Relaxed structures from a DFT study of the reaction Ge-Ge + CH3OH → Ge-OCH3 + H-Ge of one molecule with one Ge-Ge bond in amorphous GeSe

They can include metastable forms, forms that only their symmetry keeps from distorting, and reference structures, such as a clean host or a free molecule. Many lattices were held, and may come from another functional. Learned potentials proposed many of the starting structures, and made any amorphous part.

A cell of the film after the reaction (1 C, 52 Ge, 4 H, 1 O and 52 Se atoms), relaxed in r2SCAN+rVV10:
110
Lattice="14.0916 0.0484 0.2731 0.0524 14.2498 0.4409 0.2779 0.4466 14.1601" pbc="T T T"
Se 6.088 2.356 0.278
Se 13.69 0.815 0.415
Se 2.988 1.667 0.393
Ge 0.802 6.538 0.637
Ge 3.324 6.952 0.62
C 10.833 13.659 0.671
Ge 0.857 2.649 0.842
H 10.205 12.78 0.82
Se 7.686 13.385 0.885
H 11.863 13.367 0.881
O 10.448 0.493 1.107
Ge 8.218 3.394 1.111
Se 1.965 10.874 1.42
Ge 8.717 0.933 1.452
Se 11.214 3.253 1.935
Ge 3.244 8.972 2.176
Ge 4.644 1.658 2.427
Se 5.516 9.721 2.536
Ge 8.19 11.52 2.465
Se 3.69 5.346 2.571
Ge 6.106 6.443 2.596
Ge 13.241 6.638 2.815
Se 12.662 8.94 2.863
Se 4.519 13.415 2.88
Se 0.786 3.026 3.196
Se 0.796 13.492 3.217
Se 8.912 8.036 3.284
Se 7.527 4.329 3.352
H 10.5 0.319 3.464
Ge 11.573 4.965 3.541
Se 10.346 12.238 3.541
Ge 11.217 1.651 3.687
Se 7.564 0.895 3.792
Ge 6.622 12.94 3.893
Ge 13.571 1.092 3.998
Ge 9.341 5.838 4.09
Se 2.354 8.505 4.447
Se 0.281 6.083 4.656
Ge 5.817 9.296 4.874
Ge 3.29 6.142 4.996
Se 5.819 6.816 5.08
Ge 12.108 9.044 5.194
Se 3.408 0.921 5.261
Ge 8.296 9.315 5.259
Ge 10.304 10.757 5.353
Ge 1.618 13.492 5.45
Ge 12.863 4.136 5.539
Se 10.264 2.474 5.682
Ge 9.05 0.216 5.843
Se 13.852 10.606 5.852
Ge 3.711 9.735 6.113
Se 6.369 12.28 6.224
Se 13.802 0.463 6.286
Ge 9.159 5.9 6.534
Ge 1.956 2.366 6.851
Ge 13.184 7.437 6.852
Ge 2.688 11.864 6.975
Se 11.516 5.553 7.217
Ge 4.538 13.53 7.224
Se 8.78 8.128 7.266
Se 10.63 11.838 7.504
Se 7.358 0.996 7.657
Ge 7.632 4.231 7.71
Se 3.954 3.741 7.792
Se 4.092 8.407 8.018
Ge 12.875 11.056 7.961
Ge 2.037 6.973 8.251
Se 1.994 0.626 8.748
Se 10.997 0.481 8.834
Ge 1.022 11.373 8.79
Ge 4.763 0.362 9.028
Se 13.653 3.54 8.985
Se 12.458 9.041 9.242
Ge 9.563 3.954 9.341
Se 6.588 5.795 9.447
Ge 0.79 8.931 9.36
Ge 8.706 0.599 9.519
Ge 11.581 2.629 9.729
Ge 3.059 4.008 9.941
Se 4.95 12.126 9.873
Ge 1.144 2.393 10.152
Se 10.311 5.96 10.446
Ge 8.774 9.735 10.374
Se 2.722 6.23 10.562
Ge 8.258 7.212 10.629
Se 8.443 2.508 11.073
Ge 0.806 12.131 11.204
Se 4.58 2.865 11.418
Se 8.611 12.945 11.368
Ge 6.652 4.274 11.498
Ge 1.024 9.673 11.733
Ge 6.397 12.068 11.715
Se 12.961 13.462 11.948
Se 11.769 2.644 12.104
Se 6.941 9.802 12.066
Ge 13.747 1.363 12.193
Se 10.559 9.53 12.222
Ge 12.113 7.487 12.345
Se 3.35 9.562 12.278
Se 2.432 13.396 12.346
Se 7.6 6.741 13.016
Ge 9.506 5.048 13.199
Se 0.709 4.907 13.536
Ge 3.402 11.608 13.53
Ge 4.376 4.179 13.687
H 11.009 14.424 13.789
Se 13.85 8.778 13.87
Se 5.505 12.645 13.869
Ge 9.065 8.652 14.088
Se 10.906 6.735 14.439

A cell of the film after the gas was taken out (52 Ge and 52 Se atoms), relaxed in r2SCAN+rVV10:
104
Lattice="14.0916 0.0484 0.2731 0.0524 14.2498 0.4409 0.2779 0.4466 14.1601" pbc="T T T"
Se 6.004 2.411 0.327
Se 13.526 0.803 0.377
Se 2.831 1.746 0.388
Se 10.523 6.632 0.419
Ge 0.754 6.652 0.708
Ge 3.298 7.024 0.659
Ge 0.658 2.694 0.817
Se 8.559 13.837 0.967
Ge 8.014 3.609 1.167
Se 2.04 11.027 1.348
Se 11.369 3.6 1.683
Ge 8.743 1.364 2.026
Ge 3.312 9.131 2.144
Ge 4.472 1.804 2.413
Ge 8.49 11.921 2.51
Se 3.616 5.456 2.641
Ge 5.994 6.607 2.648
Se 5.541 9.968 2.595
Se 4.48 13.566 2.753
Ge 13.165 6.794 2.876
Se 12.656 9.118 2.939
Ge 10.933 1.704 3.103
Se 0.497 2.899 3.185
Se 0.715 13.403 3.162
Se 8.884 8.214 3.337
Se 7.369 4.529 3.407
Ge 11.495 5.085 3.517
Ge 13.24 0.9 3.73
Ge 6.556 13.094 3.793
Se 7.32 1.057 4.008
Se 10.34 12.774 4.03
Ge 9.255 5.987 4.098
Se 2.313 8.685 4.383
Se 0.209 6.159 4.704
Ge 5.763 9.532 4.938
Ge 3.237 6.35 5.044
Se 5.75 7.025 5.116
Se 3.15 1.02 5.233
Se 10.324 2.324 5.326
Ge 12.067 9.138 5.266
Ge 8.258 9.482 5.315
Ge 1.373 13.564 5.447
Ge 12.769 4.137 5.48
Ge 10.301 10.904 5.544
Se 13.833 10.612 6.033
Se 13.426 0.479 6.077
Ge 3.604 9.882 6.133
Se 6.234 12.416 6.105
Ge 9.121 14.349 6.139
Ge 9.026 6.018 6.543
Ge 1.694 2.513 6.811
Ge 13.049 7.407 6.903
Ge 2.564 12.017 7.001
Se 11.35 5.517 7.188
Ge 4.397 13.701 7.159
Se 8.763 8.258 7.3
Se 3.73 3.799 7.747
Se 10.58 11.846 7.744
Se 7.291 0.943 7.849
Ge 7.555 4.342 7.792
Se 4.028 8.51 7.999
Ge 12.855 11.098 8.14
Ge 1.966 7.082 8.291
Se 1.593 0.751 8.619
Se 10.947 0.75 8.75
Ge 4.963 0.473 8.942
Ge 1.009 11.487 8.89
Se 13.52 3.894 9.162
Ge 9.482 4.15 9.433
Se 12.495 9.101 9.432
Se 6.523 5.945 9.474
Ge 0.834 9.041 9.469
Ge 8.722 0.755 9.661
Ge 11.493 2.835 9.783
Se 5.267 12.258 9.805
Ge 2.939 4.026 9.941
Ge 0.971 2.469 10.123
Ge 8.721 9.882 10.401
Se 10.264 6.151 10.502
Se 2.667 6.269 10.561
Ge 8.206 7.363 10.684
Se 8.369 2.723 11.182
Ge 0.831 12.243 11.284
Se 4.515 2.909 11.383
Ge 6.519 4.428 11.523
Se 8.781 13.123 11.539
Ge 1.14 9.807 11.833
Ge 6.546 12.281 11.756
Se 12.898 13.433 12.041
Se 11.592 2.596 12.147
Se 6.923 9.983 12.133
Ge 13.605 1.388 12.158
Se 10.47 9.749 12.281
Se 3.49 9.776 12.308
Se 2.515 13.582 12.256
Ge 12.026 7.719 12.466
Se 7.553 6.898 13.057
Ge 9.526 5.268 13.365
Se 0.699 5.027 13.546
Ge 3.544 11.87 13.518
Ge 4.286 4.228 13.656
Se 13.889 8.95 13.94
Se 5.648 12.972 13.855
Ge 8.879 8.93 14.094

A cell of the film with the gas or its products, at a minimum along the reaction's path (1 C, 52 Ge, 4 H, 1 O and 52 Se atoms), relaxed in r2SCAN+rVV10:
110
Lattice="14.1155 0.3093 -0.1191 0.3107 13.9028 0.3472 -0.1155 0.3459 13.9422" pbc="T T T"
Se 3.803 13.004 0.378
Ge 12.961 8.265 0.576
Se 10.891 13.834 0.553
Ge 9.595 7.232 0.779
Ge 10.987 2.193 0.906
Se 4.261 5.28 1.03
Se 0.54 10.869 0.985
Se 11.702 6.231 1.083
Se 6.788 0.803 1.175
Se 0.977 7.162 1.409
Ge 5.464 11.611 1.535
Ge 13.295 2.255 1.762
Ge 7.344 3.752 2.012
Se 7.698 6.245 2.015
Se 9.504 9.299 1.989
Ge 3.956 9.688 2.14
Se 0.181 4.008 2.392
Ge 11.808 9.527 2.422
Ge 1.87 13.399 2.379
Se 2.922 1.647 2.518
Ge 1.55 9.254 2.452
Ge 9.801 12.715 2.567
Ge 9.527 2.764 2.743
Ge 6.883 12.899 3.247
Se 11.956 11.706 3.34
Se 4.843 7.808 3.352
Se 13.633 0.851 3.682
Ge 5.552 3.208 3.672
Ge 4.844 0.754 3.795
Se 9.687 0.715 3.935
Se 10.657 4.396 4.016
Se 3.289 11.924 3.977
Se 3.781 4.647 4.443
Se 12.519 8.104 4.365
Ge 2.391 2.708 4.695
Ge 0.605 8.901 4.746
Se 7.425 10.107 4.759
Ge 14.009 2.868 5.141
Se 7.222 3.728 5.297
Ge 5.564 8.713 5.42
Ge 11.355 2.942 5.896
Se 9.096 7.151 5.906
Se 2.025 7.428 5.916
Ge 10.764 9.368 5.897
Se 14.269 11.149 5.854
Ge 7.626 1.181 6.085
Se 3.903 1.276 6.09
Ge 2.333 11.771 6.134
H 12.594 13.299 6.088
Ge 6.712 6.966 6.79
Ge 3.982 10.068 6.868
Ge 7.578 10.898 6.983
C 12.363 13.057 7.127
Se 0.349 0.9 7.171
Ge 5.882 4.612 7.179
H 11.751 12.151 7.157
Se 9.217 12.607 7.218
Se 12.106 5.024 7.279
Se 9.419 2.365 7.526
Se 5.486 11.866 7.465
O 11.676 14.19 7.647
H 13.288 12.871 7.681
Se 2.271 4.79 7.864
Ge 9.978 6.069 7.883
Ge 2.824 13.639 7.869
Ge 0.737 6.752 8.013
Se 12.043 9.114 8.001
Ge 8.244 4.342 8.187
Se 6.355 0.78 8.414
H 11.469 14.049 8.588
Ge 8.243 9.397 8.845
Se 6.408 7.856 9.039
Ge 13.86 1.929 9.338
Ge 10.321 8.069 9.278
Ge 3.184 9.761 9.267
Ge 8.351 13.133 9.426
Se 1.067 11.04 9.618
Ge 12.21 3.933 9.672
Ge 5.449 2.828 9.928
Ge 1.923 4.182 10.101
Se 2.224 7.771 10.279
Ge 11.757 12.332 10.342
Se 1.956 1.864 10.432
Se 7.641 4.19 10.542
Se 8.181 11.043 10.598
Se 13.933 5.401 10.705
Se 4.489 11.17 10.756
Se 10.004 14.206 10.758
Se 13.556 13.987 11.101
Ge 2.371 12.563 11.345
Se 3.885 4.802 11.385
Ge 0.645 9.307 11.404
Se 5.531 0.943 11.54
Ge 10.97 7.092 11.49
Ge 12.406 9.126 12.069
Ge 8.601 2.825 12.343
Ge 5.641 9.515 12.339
Se 8.857 7.912 12.47
Se 11.72 11.354 12.573
Se 10.697 3.847 12.865
Ge 1.883 10.715 13.042
Ge 8.505 14.185 13.071
Ge 3.23 3.893 13.602
Se 6.766 4.012 13.592
Ge 4.647 1.602 13.685
Se 3.569 9.082 13.74
Se 0.221 1.655 13.841
Ge 6.12 6.518 13.754
Ge 0.656 4.128 13.853
Se 6.838 11.041 13.903

A cell of the film after the reaction (1 C, 52 Ge, 4 H, 1 O and 52 Se atoms), relaxed in r2SCAN+rVV10:
110
Lattice="14.1155 0.3093 -0.1191 0.3107 13.9028 0.3472 -0.1155 0.3459 13.9422" pbc="T T T"
Se 3.821 12.912 0.332
Se 10.948 13.778 0.483
Ge 12.988 8.21 0.602
Ge 11.006 2.142 0.827
Ge 9.6 7.169 0.753
Se 4.255 5.184 0.919
Se 0.505 10.834 0.967
Se 6.802 0.731 1.113
Se 11.71 6.174 1.082
Ge 5.471 11.518 1.5
Se 0.947 7.145 1.621
Ge 13.308 2.185 1.693
Ge 7.357 3.693 1.919
Se 7.677 6.183 1.947
Se 9.487 9.23 1.967
Ge 3.928 9.646 2.16
Se 0.242 3.927 2.273
Ge 1.867 13.337 2.338
Se 2.926 1.579 2.437
Ge 11.785 9.488 2.404
Ge 1.515 9.301 2.525
Ge 9.798 12.668 2.471
Ge 9.546 2.724 2.659
Ge 6.895 12.831 3.185
Se 4.782 7.719 3.319
Se 11.912 11.662 3.336
Se 13.625 0.761 3.601
Ge 5.549 3.159 3.552
Ge 4.871 0.698 3.682
Se 9.67 0.672 3.846
Se 10.687 4.335 3.946
Se 3.311 11.896 3.973
Se 3.781 4.591 4.367
Se 12.529 8.147 4.394
Ge 2.428 2.627 4.622
Se 7.398 9.97 4.687
Ge 0.532 9.091 4.84
Ge 14.07 2.694 5.143
Se 7.218 3.625 5.2
Ge 5.542 8.594 5.385
Ge 11.36 2.82 5.802
Ge 7.616 1.089 5.944
Se 9.09 7.048 5.888
Ge 10.729 9.318 5.901
Se 14.227 11.402 5.913
Se 4.032 1.262 5.997
Se 1.975 7.591 5.978
Ge 2.413 11.764 6.16
Ge 6.701 6.847 6.746
H 12.151 14.07 6.682
Ge 3.958 9.94 6.838
Ge 7.61 10.747 6.909
Se 0.618 0.719 7.044
Ge 5.868 4.481 7.091
Se 9.286 12.432 7.124
Se 12.086 4.95 7.163
Se 9.387 2.217 7.405
Se 5.534 11.707 7.446
Se 2.245 4.768 7.78
C 12.155 13.995 7.782
Ge 9.946 5.958 7.87
Ge 3.114 13.596 7.852
O 12.09 1.345 8.039
Se 12.045 9.017 7.973
Ge 8.227 4.194 8.103
Ge 0.73 6.748 8.055
H 12.899 13.235 8.055
H 11.173 13.638 8.106
Se 6.386 0.639 8.317
Ge 8.254 9.268 8.798
Se 6.418 7.728 8.998
Ge 13.634 1.587 9.076
Ge 12.64 3.866 9.321
Ge 10.34 7.965 9.267
Ge 3.171 9.696 9.25
Ge 8.396 12.997 9.328
Se 1.084 11.007 9.604
Ge 5.447 2.622 9.823
H 11.252 3.875 9.996
Ge 1.937 4.024 9.988
Se 1.85 1.741 10.34
Se 2.208 7.719 10.292
Se 7.616 4.024 10.445
Ge 11.746 12.21 10.369
Se 8.175 10.93 10.531
Se 13.953 5.365 10.609
Se 4.504 11.07 10.747
Se 10.006 14.11 10.677
Se 13.524 13.863 11.132
Se 3.859 4.693 11.282
Ge 0.625 9.286 11.386
Ge 2.435 12.499 11.368
Se 5.581 0.781 11.475
Ge 11.001 7.021 11.494
Ge 12.4 9.075 12.093
Ge 8.609 2.723 12.278
Ge 5.576 9.379 12.35
Se 8.869 7.826 12.439
Se 11.649 11.263 12.636
Se 10.671 3.811 12.807
Ge 1.87 10.659 13.044
Ge 8.559 14.068 12.958
Ge 3.245 3.776 13.498
Se 6.769 3.922 13.503
Ge 4.679 1.493 13.6
Ge 6.126 6.435 13.663
Se 0.233 1.525 13.788
Ge 0.684 3.987 13.753
Se 3.506 9.001 13.772
Se 6.822 10.894 13.877

A cell of the film with the gas or its products, at a minimum along the reaction's path (1 C, 52 Ge, 4 H, 1 O and 52 Se atoms), relaxed in r2SCAN+rVV10:
110
Lattice="14.0335 0.3894 -0.0384 0.3853 14.0946 -0.0545 -0.0326 -0.0548 14.224" pbc="T T T"
Se 3.527 9.946 0.026
Ge 6.046 0.629 0.118
Ge 6.856 4.515 0.109
Ge 8.589 1.026 0.236
Se 0.374 7.632 0.205
Se 12.109 5.187 0.461
Ge 0.37 5.31 0.545
Ge 4.12 7.945 1.126
Ge 2.889 2.134 1.157
Se 8.82 5.736 1.187
Se 8.329 11.806 1.229
Ge 4.319 11.748 1.523
Se 6.549 8.171 1.57
Ge 10.451 11.003 1.999
Ge 6.466 10.543 2.201
Se 4.731 0.785 2.26
Se 12.884 1.631 2.251
Se 0.301 10.463 2.403
Se 8.154 1.948 2.56
Ge 9.354 3.979 2.642
Se 1.255 4.649 2.639
Ge 0.55 8.131 2.585
Se 4.845 4.636 2.676
Ge 1.219 1.287 2.976
Se 10.456 8.885 3.08
Ge 2.901 7.788 3.209
Ge 11.716 3.439 3.329
Se 11.28 12.764 3.328
Se 2.157 13.13 3.533
Ge 5.654 2.597 3.885
Ge 7.691 7.774 3.889
Se 3.561 9.966 3.914
Ge 13.282 5.298 3.95
Ge 12.977 11.334 4.313
Ge 3.797 5.875 4.461
Ge 13.306 7.726 4.538
Se 7.287 10.303 4.508
Se 8.544 4.843 4.733
Ge 1.308 2.014 5.304
Se 11.347 2.131 5.279
Ge 11.548 9.387 5.276
Ge 0.784 12.433 5.38
Se 5.671 7.101 5.506
Se 7.142 14.068 5.498
Ge 5.146 9.541 5.673
Se 3.566 2.399 5.854
Se 0.166 4.032 6.058
Ge 9.414 3.164 6.158
Se 1.032 7.521 6.192
Ge 2.284 5.426 6.54
Se 2.104 10.95 6.73
Ge 9.692 11.331 6.663
Se 0.265 0.331 6.814
Ge 8.085 1.232 7.019
Ge 5.876 12.568 6.993
Se 10.451 13.878 7.13
Se 8.825 7.904 7.185
Ge 3.474 14.135 7.295
Se 6.402 4.841 7.901
Se 10.282 4.331 8.059
Ge 4.494 8.929 8.141
Ge 8.495 5.838 8.332
Se 7.767 11.45 8.332
Se 13.224 10.929 8.373
Ge 7.082 9.112 8.474
O 2.39 1.567 8.605
H 3.018 2.344 8.701
Ge 2.499 12.187 8.766
Ge 10.93 11.086 8.878
Ge 3.53 6.074 8.983
Se 5.581 14.015 9.062
Ge 7.031 1.438 9.29
Se 14.07 4.105 9.365
Ge 10.641 13.46 9.514
H 1.121 0.557 9.847
Se 4.119 10.676 9.795
C 2.041 1.139 9.925
Ge 6.189 3.727 10.067
Se 3.803 3.852 10.074
Ge 0.341 11.879 10.074
H 2.835 0.504 10.324
Se 1.479 6.924 10.372
Ge 12.816 14.188 10.36
H 1.908 2.01 10.564
Ge 8.297 8.755 10.643
Se 8.798 6.305 10.713
Se 5.336 7.234 10.706
Se 10.581 9.587 10.728
Se 8.557 0.454 10.841
Ge 13.161 2.426 10.768
Ge 14.128 5.576 11.243
Se 11.161 3.494 11.594
Ge 6.664 5.51 11.85
Ge 3.3 7.996 12.061
Se 0.521 10.767 12.16
Ge 11.722 5.888 12.265
Ge 3.878 13.68 12.284
Se 11.984 14.042 12.617
Se 4.697 1.771 12.717
Ge 9.415 11.212 12.701
Se 7.768 9.308 12.831
Se 1.521 3.975 13.037
Ge 0.061 1.938 13.125
Se 8.248 2.939 13.06
Se 5.631 12.457 13.595
Se 3.867 6.199 13.74
Ge 13.356 12.36 13.938
Se 1.529 0.2 14.049
Ge 11.718 2.498 14.027
Se 11.457 10.458 14.12

A cell of the film after the reaction (1 C, 52 Ge, 4 H, 1 O and 52 Se atoms), relaxed in r2SCAN+rVV10:
110
Lattice="14.0335 0.3894 -0.0384 0.3853 14.0946 -0.0545 -0.0326 -0.0548 14.224" pbc="T T T"
Se 3.519 9.972 0.023
Ge 6.02 0.677 0.12
Ge 6.859 4.539 0.089
Ge 8.565 1.043 0.225
Se 0.362 7.632 0.217
Se 12.106 5.183 0.446
Ge 0.369 5.31 0.554
Ge 4.11 7.979 1.145
Ge 2.877 2.159 1.214
Se 8.797 5.782 1.18
Se 8.316 11.86 1.236
Ge 4.3 11.815 1.473
Se 6.54 8.234 1.574
Ge 10.437 11.047 2
Se 12.852 1.657 2.226
Ge 6.437 10.606 2.199
Se 4.741 0.802 2.277
Se 0.294 10.469 2.404
Se 8.149 1.976 2.556
Ge 9.336 4.025 2.634
Ge 0.538 8.136 2.592
Se 1.238 4.663 2.66
Se 4.861 4.667 2.657
Ge 1.178 1.291 3.007
Se 10.439 8.919 3.064
Ge 2.889 7.804 3.229
Ge 11.693 3.466 3.309
Se 11.288 12.784 3.345
Se 2.116 13.135 3.55
Ge 5.722 2.632 3.836
Ge 7.702 7.836 3.875
Se 3.561 9.985 3.919
Ge 13.257 5.311 3.962
Ge 12.975 11.332 4.318
Ge 3.806 5.889 4.469
Ge 13.284 7.736 4.541
Se 7.264 10.366 4.505
Se 8.486 4.863 4.718
Se 11.3 2.154 5.246
Ge 1.179 1.989 5.345
Ge 11.529 9.401 5.267
Ge 0.749 12.455 5.407
Se 5.69 7.12 5.494
Se 7.072 14.125 5.564
Ge 5.153 9.553 5.671
Se 3.48 2.507 5.769
Ge 9.39 3.206 6.148
Se 0.117 4.052 6.078
Se 1.01 7.526 6.188
Ge 2.28 5.429 6.566
Se 2.199 10.968 6.672
Ge 9.642 11.378 6.661
Se 0.162 0.313 6.837
Ge 8.069 1.28 7.037
Ge 5.816 12.623 7.099
Se 10.434 13.91 7.094
Se 8.863 7.965 7.188
Ge 3.25 0.535 7.362
Se 6.436 4.903 7.921
Se 10.319 4.395 8.011
Ge 4.568 8.843 8.136
Ge 8.533 5.893 8.331
Se 13.221 10.858 8.379
Se 7.767 11.506 8.39
O 2.37 1.651 8.519
Ge 7.124 9.159 8.477
H 2.982 13.224 8.668
Ge 10.923 11.116 8.847
Ge 2.373 11.809 8.87
Ge 3.561 6.041 9.033
Se 5.636 14.131 9.126
Ge 7.104 1.515 9.339
Se 0.113 3.755 9.403
Ge 10.685 13.5 9.47
H 1.22 0.51 9.822
C 2.094 1.185 9.805
Se 4.155 10.589 9.85
Se 3.841 3.832 10.039
Ge 6.202 3.791 10.084
Ge 14.278 12.205 10.074
H 2.941 0.624 10.224
Ge 12.858 14.229 10.313
Se 1.504 6.938 10.39
H 1.915 2.034 10.471
Se 8.841 6.354 10.716
Se 5.361 7.277 10.746
Ge 8.313 8.796 10.652
Se 10.583 9.663 10.733
Se 8.68 0.545 10.848
Ge 13.269 2.441 10.754
Ge 0.121 5.204 11.29
Se 11.228 3.494 11.54
Ge 6.709 5.549 11.854
Ge 3.307 8.003 12.097
Ge 11.748 5.885 12.247
Se 0.515 10.737 12.187
Ge 3.853 13.805 12.252
Se 12.022 14.047 12.568
Ge 9.403 11.276 12.697
Se 4.685 1.873 12.757
Se 7.776 9.358 12.835
Ge 0.088 1.954 13.137
Se 8.314 2.98 13.073
Se 1.545 3.994 13.055
Se 5.601 12.519 13.561
Se 3.879 6.215 13.777
Ge 13.35 12.38 13.944
Ge 11.72 2.515 13.983
Se 1.549 0.222 14.076
Se 11.441 10.505 14.117

A cell of the film after the gas was taken out (52 Ge and 52 Se atoms), relaxed in r2SCAN+rVV10:
104
Lattice="14.0335 0.3894 -0.0384 0.3853 14.0946 -0.0545 -0.0326 -0.0548 14.224" pbc="T T T"
Ge 6.004 0.714 0.134
Ge 6.909 4.462 0.088
Se 12.081 5.203 0.227
Se 0.381 7.651 0.164
Ge 8.554 1.007 0.284
Ge 0.338 5.322 0.461
Ge 4.106 7.978 1.135
Se 8.75 5.822 1.219
Se 8.254 11.877 1.244
Ge 2.939 2.191 1.316
Ge 4.23 11.861 1.315
Se 6.521 8.277 1.596
Ge 10.378 11.057 1.994
Se 12.924 1.686 2.221
Ge 6.354 10.654 2.2
Se 4.794 0.774 2.332
Se 0.313 10.477 2.403
Ge 0.54 8.134 2.546
Se 8.111 2.002 2.608
Ge 9.332 4.053 2.638
Se 1.17 4.661 2.586
Se 4.816 4.607 2.653
Ge 1.224 1.334 3.126
Se 10.356 8.934 3.069
Ge 2.877 7.786 3.219
Ge 11.686 3.445 3.275
Se 11.275 12.789 3.321
Se 2.138 13.167 3.636
Ge 5.791 2.637 3.846
Ge 13.214 5.318 3.913
Ge 7.647 7.859 3.906
Se 3.518 9.966 3.945
Ge 12.96 11.332 4.3
Ge 3.758 5.849 4.467
Ge 13.25 7.746 4.474
Se 7.168 10.374 4.532
Se 8.548 4.894 4.742
Se 11.298 2.13 5.211
Ge 11.502 9.399 5.246
Ge 1.114 1.958 5.501
Se 5.625 7.079 5.523
Ge 0.729 12.44 5.451
Se 7.115 14.108 5.528
Ge 5.079 9.504 5.705
Se 14.067 4.477 6.022
Se 0.994 7.571 6.115
Ge 9.419 3.198 6.154
Se 3.271 2.312 6.403
Ge 2.175 5.458 6.561
Ge 9.645 11.328 6.675
Se 2.142 11.073 6.824
Se 0.035 0.29 6.913
Ge 8.098 1.256 7.027
Ge 5.901 12.567 7.036
Se 10.444 13.873 7.106
Se 8.799 7.912 7.219
Ge 3.649 14.048 7.212
Se 6.47 4.795 7.916
Se 10.347 4.371 8.028
Ge 4.442 8.989 8.214
Ge 8.531 5.835 8.367
Se 13.23 10.829 8.373
Se 7.787 11.45 8.41
Ge 7.054 9.116 8.508
Ge 10.937 11.068 8.866
Ge 2.451 12.349 8.884
Ge 3.624 5.871 8.97
Se 5.553 14.095 9.067
Ge 7.08 1.444 9.3
Se 0.506 3.292 9.378
Ge 10.686 13.456 9.481
Se 4.155 10.812 9.797
Se 3.811 3.569 9.907
Ge 6.17 3.67 10.072
Ge 0.311 11.759 10.106
Se 1.553 6.774 10.278
Ge 12.873 14.072 10.374
Se 5.346 7.141 10.696
Ge 8.268 8.739 10.673
Se 10.55 9.599 10.743
Se 8.586 0.406 10.827
Ge 13.501 2.161 10.789
Se 8.799 6.277 10.758
Ge 0.274 4.95 11.115
Se 11.404 3.295 11.383
Ge 6.669 5.422 11.849
Ge 11.878 5.712 11.941
Ge 3.313 7.915 12.026
Ge 3.413 0.106 12.175
Se 0.521 10.672 12.195
Se 11.977 13.974 12.603
Ge 9.411 11.231 12.659
Se 7.723 9.365 12.836
Se 4.756 2.121 12.895
Se 1.601 3.955 13.05
Se 8.496 2.965 13.143
Ge 0.16 1.902 13.209
Se 5.463 12.679 13.377
Se 3.915 6.198 13.772
Ge 11.732 2.495 13.891
Ge 13.334 12.301 13.944
Se 1.676 0.228 14.128
Se 11.406 10.454 14.137
Se 3.515 9.881 14.166
